amorphous In-Ga-Zn oxide (In:Ga:Zn = 5:1:6), O atom (neighbours In at 2.03 Å (which has 5 O), In at 2.05 Å (5 O), In at 2.24 Å (6 O)), defect-free, quenched sample 6, 1 eV broadening, energy scale calibrated to ZnO's measured peak / r²SCAN with half a core hole (remark: such values missed their lab check; a learned potential made the glass) / O K-edge absorption onset at a cross section of 0.25 Mb: 531.00 eV / center of gravity of the O K-edge absorption from 528 to 548 eV: 538.09 eV / energy of the 1st of 4 peaks in the oxygen K-edge X-ray absorption spectrum: 532.9 eV / absorption peak position E_peak at the O K edge (peak 2 of 4): 536.2 eV / energy of the 3rd of 4 absorption maxima at the oxygen K edge: 538.2 eV / oxygen K-edge absorption peak energy (4th of 4 peaks): 542.8 eV
an extra H atom in amorphous Ti42C17N41, in one cell, at the most stable site, with nearby atoms C 1.10, N 2.11, N 2.48 Å away, without zero-point energy / PBEsol on rescaled r²SCAN geometries (remark: not checked against measurements; a learned potential made the glass) / incorporation energy per atom at the most stable site (H2 gas reference): -0.57 eV
Ti diffusion along the coincidence interface of Cu(111) with two sheets of graphene, matched at 12:13 surface cells, rotated by 16.1°, graphene strained by -1.5% and -1.5% / RPBE+D4 (remark: the same calculation in r2SCAN missed its lab check; an idealized interface) / relative energy of the substitutional Ti–vacancy pair on Cu sites, referenced to the most stable Ti state there: 1.17 eV
amorphous In-Zn-O with In:Zn = 1:3, O atom (bonded to 4 Zn; 3.05 Å from the defect) at an O vacancy holding one H (charge +1; as H on metal; the missing O was bonded to 1 In and 3 Zn; nearest metals In at 1.8 Å, Zn at 2.1 Å, Zn at 2.2 Å, Zn at 2.2 Å and In at 3.3 Å) / LAK on r²SCAN geometries (remark: such values missed their lab check; a learned potential made the glass) / nuclear quadrupole coupling constant C_Q of ¹⁷O: 1.99 MHz
amorphous In-Ga oxide (In:Ga = 2:1), O atom (neighbours Ga at 1.85 Å (which has 4 O), In at 2.07 Å (6 O), In at 2.18 Å (6 O), In at 2.39 Å (6 O)), defect-free, quenched sample 7, 1 eV broadening, energy scale calibrated to ZnO's measured peak / LAK with a full core hole on r²SCAN geometries (remark: such values missed their lab check; a learned potential made the glass) / O K-edge absorption onset at a cross section of 0.25 Mb: 532.38 eV / center of gravity of the O K-edge absorption from 528 to 548 eV: 538.76 eV / energy of the 1st of 3 peaks in the oxygen K-edge X-ray absorption spectrum: 534.2 eV / absorption peak position E_peak at the O K edge (peak 2 of 3): 539.0 eV / energy of the 3rd of 3 absorption maxima at the oxygen K edge: 546.6 eV
tungsten carbide in P-6m2, no. 187, WC-type crystal, [10-10] compressive loading, cell otherwise free to relax / RPBE (remark: past the first instability in r2SCAN) / σ_true (compression positive) at compressive strain ε = 16%: 99.9 GPa / σ_true (compression positive) at compressive strain ε = 16.5%: 98.4 GPa / σ_true (compression positive) at compressive strain ε = 17%: 97.9 GPa / σ_true (compression positive) at compressive strain ε = 18%: 86.7 GPa
amorphous mixed oxide of indium, gallium and zinc in the atomic proportions 1:2:1, O atom (bonded to 1 In and 3 Zn; 3.29 Å from the defect) at interstitial H (charge +1; as a hydroxyl; nearest metals Zn at 2.4 Å, Ga at 2.4 Å, In at 2.6 Å, In at 2.6 Å and In at 2.7 Å) / LAK on r²SCAN geometries (remark: such values missed their lab check; a learned potential made the glass) / nuclear quadrupole coupling constant C_Q of ¹⁷O: -1.97 MHz
Si dangling bond back-bonded to three O atoms near the Si(001)/SiO2 interface, model 3, 3.6 Å into the amorphous SiO2 from interface 2, total charge 0, reaction: Si-H + NH3 → Si-NH2 + H2 / r²SCAN+rVV10 (remark: one path at one site in one model; not checked against measurements) / ΔETS relative to a lone neutral passivated DB and NH3 gas: 1.15 eV
the aqueous reaction H2O + SiF3(CH2OH) → CH3OH + SiF3(OH), undissociated molecules at 1 mol/L in pure water, no explicit solvent / PBE0-D3(BJ)/SMD//B3LYP-D4 (remark: checked against only a few measurements) / ΔG_rxn at 25 °C: -105.7 kJ mol⁻¹
CH3CH2I adsorbed on Mo(110) precovered with 2.3 (EtCp) per nm², 1.75 nm² cell / optB88-vdW//rev-vdW-DF2 (remark: the same calculation in rev-vdW-DF2 missed its lab check on clean surfaces; the clean surface's cell may differ in width) / weakening of adsorption relative to the clean surface (positive if weaker): 0.56 eV
a free-standing (011) film of 8 cation layers cut from polar orthorhombic (Pca21) Hf0.5Zr0.5O2, polar axis c, Hf and Zr in alternate planes, with 3 × (O replaced by 2 F) on each face per 37 Å² cell / r²SCAN on r²SCAN+rVV10 geometries (remark: not checked against measurements; includes the effect of the field from its faces' net charge; the bare film is only metastable) / ΔE per O → 2 F exchange vs. the bare slab (HF in, H2O out, negative if favorable): -2.095 eV
hexagonal lanthanum oxide in P-3m1, no. 164, Co substituting for La (Co(La)), charge -2, spin 1, about C1 symmetry, nucleus: O with 1 Co at 2.29 Å and 5 La at 2.54 to 2.84 Å, 2.29 Å from the atom with the most spin / HSE06 / smallest-magnitude principal value of the ¹⁷O hyperfine tensor: -9.03 MHz / ¹⁷O A-tensor eigenvalue of intermediate magnitude: -9.42 MHz / oxygen-17 hyperfine interaction tensor eigenvalue farthest from zero: -18.6 MHz / core correction A1c to the ¹⁷O Fermi-contact hyperfine coupling: 2.11 MHz
LaF3 (0001) surface, ligand transfer F* + TiCl4 → Cl* + TiFCl3, which hands Cl to a top La atom (originally bonded to 9 F; already with 1 Cl in place of as many F), 1.33 nm² supercell / r²SCAN+rVV10 (remark: other bonds change too) / difference in zero-point energy between the transition state and the adsorbed state (TS minus adsorbed): 0.00 eV / ΔZPE of the transition state relative to the separated reactants: 0.03 eV / ΔZPE_ads (before reaction): 0.03 eV / difference in zero-point vibrational energy between the separated products and the separated reactants: 0.01 eV
gaseous Ga(OH)3, name: trihydroxogallium / G0W0@ωB97X-D3(BJ)//ωB97X-D3(BJ) (remark: not checked against measurements) / binding energy of occupied level 8 counted down from the HOMO, degenerate levels counted once: 31.0 eV
initial complex of AlF3 with SiH(CH3)3 on the gas-phase ligand-exchange pathway to AlHF2 + SiF(CH3)3, spin-zero state / r²SCAN-D4//ωB97X-D3(BJ) (remark: not checked against measurements) / relative enthalpy ΔH at 298 K (isolated reactants taken as zero): -72.7 kJ mol⁻¹
uncovered (111) face of palladium, Cl atom (in Cl4W; bonded to W) of the adsorbed product of the step WCl5 → WCl4* + Cl*, adsorption density 0.95 nm⁻² / PBEsol ΔSCF on r²SCAN+rVV10 geometries (remark: not checked against measurements; the product may have lower forms) / Cl 2p3/2 BE shift (after adding the work function of the surface without adsorbates, reference: Cl attached to H in HCl vapor): -3.84 eV
IGZO in P2/m, no. 10, complex formed by Li substituting for Zn and Mg substituting for Zn (Li(Zn)–Mg(Zn)), Ga and Zn ordered in rows, charge +1, spin 1, about Cs symmetry, nucleus: Mg with 5 O at 1.97 to 2.17 Å, part of the defect, 4.11 Å from the atom with the most spin / HSE06 / CQ(²⁵Mg): -2.24 MHz / asymmetry parameter η: 0.74 / site spin magnetisation (Voronoi-cell integration): 0.000 electrons
bilayer of H-WSeTe (Se-W-Te from the bottom) on H-WSeTe (Te-W-Se from the bottom) in AbA BcB stacking, site letters run upward through the stack, cations lowercase and anions uppercase / optB86b-vdW (remark: not checked against measurements) / out-of-plane potential difference (top minus bottom, in vacuum): -69.8 mV / interlayer shear mode (SM) frequency for rigid layers: 14.5 cm⁻¹ / wavenumber of the rigid-layer breathing mode: 24.5 cm⁻¹ / energy splitting of the two highest occupied bands at K: 74 meV / average electrostatic potential at the top-layer atoms relative to the bottom-layer atoms: -68.7 mV
NiF2 (110) surface, ligand transfer F* + AlCl(CH3)2 → Cl* + AlF(CH3)2, which hands Cl to a top Ni atom (originally bonded to 5 F), 1.20 nm² supercell / rev-vdW-DF2//r²SCAN+rVV10 (remark: r2SCAN+rVV10 missed its lab check on barriers; no saddle was found; the ligand ends on another atom) / reaction barrier with respect to the adsorbed reactant: 1.30 eV
clean (10-10) surface of wurtzite ZnO, F atom (bonded to 2 Zn of the surface) of reacted NF3 (split into FN (on O) and 2 × F (on Zn)), adsorption density 0.75 nm⁻² / PBEsol ΔSCF on r²SCAN+rVV10 geometries (remark: its lab check passed, but had no case like this; other products may be lower) / F 1s binding energy (referenced to the vacuum level of the adsorbate-free surface, calibrated to one measured line): 688.95 eV
gas-phase ligand exchange MoCp2Cl2 + SiH3N(CH3)2 → Mo(N(CH3)2)Cp2Cl + SiH3Cl / ωB97X-D3(BJ) / d(Mo-Cl) for the reacting bond of reactant 1: 2.44 Å / MBO of the reacting Mo–Cl bond in reactant 1: 0.91 / atomic charge of Mo in the first reactant from Hirshfeld population analysis: 0.50 e / Si–N interatomic distance for the bond undergoing reaction in the second reactant: 1.72 Å / MBO(Si–N) for the reacting bond in the second reactant: 1.11 / Hirshfeld charge on Si in the second reactant: 0.34 e
isolated Pt(ads) at step B (triangular microfacet) of Ti(0001) / transition-state theory on RPBE with PBEsol's prefactor (remark: the same calculation in r2SCAN+rVV10 missed its lab check on barriers) / jump rate per path parallel to the step at its foot, 25 °C: 3e+09 s⁻¹ / jump rate per path parallel to the step at its foot, 100 °C: 1.1e+10 s⁻¹ / jump rate per path parallel to the step at its foot, 250 °C: 4.4e+10 s⁻¹
an O vacancy with added N near the interface of Al2O3 on In0.5Ga0.5As(110), 0.3 Å into the amorphous Al2O3 from interface 1, the upper (110) face of In0.5Ga0.5As against Al2O3 / HSE06 (remark: one site in one model; one charge is only metastable; the glass itself may hold the carrier; includes a wider rearrangement of the stack; this method missed its lab check) / defect transition level (0/-1) above EV of In0.5Ga0.5As: 0.88 eV
In-doped polar orthorhombic ZrO2 (Pca2₁) with In on 6.25% of cation sites and charge-compensating vacancies on 1.56% of O sites, ε = +2% (biaxial), (001) film, Zr30In2O63 SQS supercell, uniform P reversal, oxygen moving across the cation planes via a Pbcm structure / PBEsol (remark: not checked against measurements) / activation barrier for ferroelectric switching: 152.3 meV per formula unit / ΔE between final and initial polarization states, E_final − E_initial, with dopants kept on their original sites: 11.4 meV per formula unit / ½ΔP on switching, c-axis component: 69.4 μC cm⁻²
LaAlO3 (amorphous), reaction La-O + HBr → La-Br + H-O of one molecule with one La-O bond, attack at La in 7-fold O coordination, breaking a typical 2.67 Å bond to O, which has 1 Al and 3 La nearest neighbors and bond angles of 100°, 102° and 103° with that bond / PBE0-D3(BJ) on r²SCAN+rVV10 geometries (remark: a learned potential made the glass) / calculated HOMO–LUMO gap at Γ of the initial molecule-free cell: 6.00 eV
tungsten in Im-3m, no. 229, ordered Mn-for-W substitution (1 per 16 W sites), uncharged W15Mn ordered cell, symmetry Pm-3m, pulled along [100] under uniaxial stress / r2SCAN / transverse strain ε⊥ orthogonal to [010] and the load under an applied tensile strain of 1%: -0.3 % / transverse strain ε⊥ orthogonal to [010] and the load under an applied tensile strain of 2.5%: -0.7 % / transverse strain ε⊥ orthogonal to [010] and the load under an applied tensile strain of 5%: -1.4 % / transverse strain ε⊥ orthogonal to [010] and the load under an applied tensile strain of 7.5%: -2.1 % / transverse strain ε⊥ orthogonal to [010] and the load under an applied tensile strain of 10%: -2.8 % / transverse strain ε⊥ orthogonal to [010] and the load under an applied tensile strain of 12.5%: -3.6 %
amorphous Ga-Zn-O with Ga:Zn = 1:1, O atom (of those within 4 Å) whose 1s level changes most at an O vacancy holding one H (charge +1) / r2SCAN (remark: such values missed their lab check; a learned potential made the glass; some sites include a lasting rearrangement of the glass) / size of the quadrupole coupling C_Q of ¹⁷O, mean over the 4 sites where it's bonded to 3 Ga: 5.10 MHz / mean magnitude of the ¹⁷O quadrupolar coupling constant C_Q over the 4 sites coordinated by 1 Ga and 2 Zn: 5.03 MHz
amorphous Ga-Zn-O with Ga:Zn = 1:2, O atom (bonded to 1 Ga and 2 Zn; 3.50 Å from the defect) at an O vacancy holding one H (charge -1; as H on metal; the missing O was bonded to 1 Ga and 3 Zn; nearest metals Zn at 1.7 Å, Ga at 1.9 Å, Zn at 1.9 Å, Zn at 2.0 Å and Zn at 3.5 Å) / r2SCAN (remark: not checked against measurements; a learned potential made the glass; it may ionize in a larger cell; metals trap two of the electrons, and in HSE06 such forms are almost never as stable as charge +1; without the cell's charged background, about 0.2 eV higher per unit of positive charge; with the core hole its sign may differ) / initial-state O 1s core-level binding energy shift relative to the O average in the defect-free film: -0.43 eV / defect-induced initial-state shift in the O 1s binding energy of the same atom: -0.03 eV
Mg-doped polar orthorhombic HfO2 (Pca2₁) with Mg on 6.25% of cation sites and charge-compensating vacancies on 3.12% of O sites, (111) film, equibiaxial strain 0%, one SQS realization (Hf30Mg2O62), lowest unconstrained path found for polarization switching in 32 f.u. / LDA (remark: not checked against measurements) / activation barrier for ferroelectric switching: 33.8 meV per formula unit
substitutional aluminum at the Zr site in the 180° polarization domain wall lying on (100) in Pca2_1 ZrO2, same tetragonal distortion in both domains, no polar-layer offset, q = -1, defect at nonpolar parent coordinates (0, 0, 0), 51 Å² of DW per defect / PBEsol on r²SCAN+rVV10 geometries (remark: not checked against measurements; the fixed cell favours places midway through a step; the wall is held partway through a step, so it depends on the defects' spacing; uncorrected for its images' field, which can attract the wall) / binding energy between defect and domain wall, Eb > 0 for attraction: 0.096 eV
ordered Ga0.25Al0.75P in P-43m, no. 215, interstitial W (W(i)), alloy with ordered site occupancies / r²SCAN with HSE06 band edges (remark: a lower state may be missing; such peaks were too low in GaN) / photoluminescence peak energy for radiative recombination of a valence-band hole with the defect in charge state 0: 1.10 eV
clean (0001) facet of α-Al2O3, ligand transfer O* + PCl3 → O-PCl2* + Cl*, which hands Cl to a top Al atom (originally bonded to 3 O), 1.37 nm² supercell / r²SCAN+rVV10 (remark: not checked against measurements; no saddle was found) / forward activation energy, relative to the initial state (IS): 0.00 eV